Calculated properties

[r2SCAN+rVV10] C2H6 over Ir(111) partly covered by a (2×2) O adlayer of one-quarter monolayer in fcc threefold hollows, undissociated, 0.98 molecules/nm²: shortest bond from adsorbate H to surface Ir = 2.00 Å, largest change in C-H bond length on adsorption = 0.041 Å, largest change in C-C bond length on adsorption = -0.010 Å